When Cs4Ti3S14 (#15) is calculated with r2SCAN+rVV10, the electron density of states mass is 4.7 m_e, the effective density of conduction states at 300 K is 2.6e+20 per cm³, the distance to the next conduction band is 0.08 eV, the hole mass is 1.3 m_e, the hole density of states mass is 2.9 m_e and the effective density of valence states at 300 K is 1.2e+20 per cm³.

We ran r2SCAN+rVV10 on C20H26MnN4O12S2 (#2) and found that its electron density of states mass is 13 m_e, its effective density of conduction states at 300 K is 1.2e+21 per cm³, its distance to the next conduction band of its spin is 0.54 eV, its distance to the conduction bottom of the other spin is 0.00 eV, its hole density of states mass is 11 m_e and its effective density of valence states at 300 K is 8.8e+20 per cm³.

When C12H12N2O16Yb2 (P-1) is calculated with r2SCAN+rVV10, the electron density of states mass is 25 m_e, the effective density of conduction states at 300 K is 3.2e+21 per cm³, the distance to the next conduction band of its spin is 2.75 eV, the hole mass is 9.5 m_e, the hole density of states mass is 9.1 m_e and the effective density of valence states at 300 K is 6.9e+20 per cm³.

We ran r2SCAN on B2AsP (#115) and found that its electron density of states mass is 1.1 m_e, its effective density of conduction states at 300 K is 2.9e+19 per cm³, its distance to the next conduction band is 0.20 eV, its hole mass is 0.31 m_e, its hole density of states mass is 0.70 m_e and its effective density of valence states at 300 K is 1.5e+19 per cm³.